First-principles data

According to r2SCAN+D3(BJ), a substitutional bismuth impurity at the tellurium site (BiTe) in AgCd2AlTe4 [I-42m, tetragonal] (on 1 of 16 sublattice sites) (remark: doubtful: it includes the strain energy of another functional's geometry) has a substitution energy E_sub of 1.96 eV. According to GGA-PBEsol, a substitutional vanadium impurity at the manganese site (site 1 of 2) in MgCuMn3O8 [C2/m, monoclinic] (on 1 of 6 sublattice sites) (remark: doubtful) has a lattice constant a of 10.10 angstrom, a lattice constant b of 5.662 angstrom, a unit-cell edge length c of 5.633 angstrom, a mean distance between the dopant and its 6 nearest neighbours of 1.923 angstrom and a relative variation of the volume per atom of 3.407 %. At the HSE level, a substitutional niobium impurity at the silicon site (NbSi) in Co2HfSi2 [I4/mmm, tetragonal] (on 1 of 10 sublattice sites) shows a density of states within about 0.4 eV of the Fermi energy of 0.346 states/eV per atom. According to HISS, a substitutional titanium impurity at the vanadium site (Ti_V) in lutetium orthovanadate (LuVO4) [Cmcm, orthorhombic] (on 1 of 6 sublattice sites) has a calculated largest energy gap near the Fermi level of 4.006 eV, a calculated gap between the highest occupied and lowest unoccupied levels of 1.487 eV, a total spin moment ms of the cell of 1 μB and a largest on-site spin moment of 0.474 μB. Experimentally, undoped LuVO4 (I41/amd) has a band gap of 3.8 eV (single crystal). At the OFR2 level, the (0001) facet of Au7Ag2 [P-31m, trigonal] (slab thickness = 14.2 Å) shows a density of states within about 0.2 eV of the Fermi energy of 0.286 states/eV per atom. At the GGA-PBEsol level, a neutral nitrogen interstitial defect (N_i) in Zr2Ta4C5Si [Pm, monoclinic] (supercell size: 24 atoms, reference: pure elements) shows a defect formation enthalpy ΔHf of 0.07 eV. According to r²SCAN, Pd substituting for As in Cu3AsS4 [Pmn21] (1 in 4) has a substitution energy E_sub of 0.48 eV. At the PBEsol+SOC level, SrCaPtAl [R3m, rhombohedral] shows a density of states within about 0.2 eV of the Fermi energy of 0.790 states/eV per atom and a ⟨vF⟩ of 4.089 10⁵ m/s. At the r²SCAN level, La3Mn4Sn4 [Immm, orthorhombic] (remark: not the ground state) shows a magnetic moment of 1.52 μB/atom. At the GGA-PBEsol level, the (100) facet of AlB2P2As [I-4m2, tetragonal] (slab thickness = 8.6 Å) shows a work function Φ of 4.95 eV. According to WC, Cu2ZnGeTeSe3 [P1] (remark: doubtful: it includes the strain energy of another functional's geometry) has a formation enthalpy of -0.19 eV/atom. At the DFT-LDA level, the (100) facet of Co2Ni [I4/mmm, tetragonal] (slab thickness = 3.7 Å) (remark: doubtful: it includes the strain energy of another functional's geometry) shows an E_surf of 3.35 J/m2. According to r²SCAN, the (100) facet of NbPd7 [I4/mmm, tetragonal] (slab thickness = 7.8 Å) has an average nearest-neighbor distance of 2.659 angstrom, a vertical distance between the film's topmost and bottommost nuclei of 6.138 angstrom and a shortest interatomic contact of 2.572 angstrom. At the LAK level, P substituting for Se in In2TeSe [R-3m] (14.3% P) shows a density of states within about 0.4 eV of the Fermi energy of 0.419 states/eV per atom. According to HSE, a substitutional zirconium impurity at the titanium site (ZrTi) in Ti2In5 [P4/mbm, tetragonal] (12.5% Zr-doped) has a density of states within about 0.4 eV of the Fermi energy of 0.490 states/eV per atom. According to GGA-PBEsol, Fe4Co8Si3Ge [Pm-3m, cubic] has an enthalpy of mixing ΔH_mix from the Fm-3m end members FeCo2Ge and FeCo2Si of 1.635 meV/atom. At the GGA-PBEsol level, a neutral N vacancy in ZrNbNO3 [P21] (24-atom cell) shows a total spin moment ms of the cell of 0.999 μB and a largest on-site spin moment of 0.213 μB. At the DFT-LDA level, Ni substituting for Zn in chalcopyrite ZnSiAs2 [I-42d] (1 in 8) (remark: doubtful: the moment doesn't fit the electron count, so bands are partly filled on this k-mesh) shows a total spin moment ms of the cell of 1.18 μB and a largest on-site spin moment of 0.492 μB. According to TASK, Te substituting for Bi (site 1 of 2) in NaScBi2O6 [R3] (7.14% Te) has a calculated largest energy gap near the Fermi level of 1.300 eV and a calculated gap between the highest occupied and lowest unoccupied levels of 0.000 eV. According to r²SCAN, SrAg5In [I-4m2] has a mean atomic volume of 21.0 Å^3/atom. At the r2SCAN-L level, ZrPt4Hg4 [I4/mmm, tetragonal] (remark: doubtful: it includes the strain energy of another functional's geometry) shows a formation enthalpy of 0.00 eV/atom. At the HSE level, a substitutional zinc impurity at the germanium site (ZnGe) in Ti4Co7Ge6 [Im-3m, cubic] (on 1 of 12 sublattice sites) shows a substitution energy E_sub of 0.49 eV. According to r²SCAN, the (100) facet of YHfNi [P4/nmm, tetragonal] (slab thickness = 13.3 Å) has a work function Φ of 3.26 eV. According to HSE, the (100) surface of Ta6CrRu [I4/mmm] (4.5 Å film) (remark: doubtful: it includes the strain energy of another functional's geometry) has an E_surf of 2.96 J/m2. At the PBEsol+D3(BJ) level, a substitutional chlorine impurity at the tellurium site (ClTe) (site 1 of 3) in MgCd5Te6 [P-4m2, tetragonal] (on 1 of 12 sublattice sites) (remark: doubtful) shows a total spin moment ms of the cell of 0.035 μB and a largest on-site spin moment of 0.002 μB. According to HSE12s, a substitutional ruthenium impurity at the iridium site (RuIr) in FeIr4Co3 [C2/m, monoclinic] (on 1 of 16 sublattice sites) has a density of states within about 0.4 eV of the Fermi energy of 0.522 states/eV per atom, a spin polarisation of the electronic states near the Fermi level of -8.93 %, a total spin moment ms of the cell of 50.28 μB and a largest on-site spin moment of 3.723 μB. At the r²SCAN level, a substitutional lithium impurity at the copper site (LiCu) (next to 6 Co and 6 Cu) in Co2AgCu2 [R3m, rhombohedral] (on 1 of 14 sublattice sites) shows a lattice constant a of 2.591 angstrom, a unit-cell edge length c of 32.68 angstrom, a mean distance between the dopant and its 12 nearest neighbours of 2.591 angstrom and a relative variation of the volume per atom of 0.288 %. At the LDA+U level, Ruddlesden-Popper SrSm2Al2O7 shows a largest on-site spin moment of 5.079 μB. At the PET-OMAD-S (machine-learned potential) level, the (010) facet of Cd2HgSeTe2 [Cm, monoclinic] (slab thickness = 6.8 Å) shows an E_surf of 0.26 J/m2. According to SG4, Li2H6SO3 [Amm2, orthorhombic] has a calculated band gap of 3.18 eV. At the r²SCAN level, a neutral nitrogen vacancy (VN) (site 1 of 3) in HfTa5N6 [P-3m1, trigonal] (supercell size: 48 atoms, reference: pure elements) shows a defect formation enthalpy ΔHf of 3.42 eV. At the DFT-LDA level, NbRu3Si2 [P4/mmm, tetragonal] (remark: doubtful) shows a density of states within about 0.4 eV of the Fermi energy of 0.566 states/eV per atom.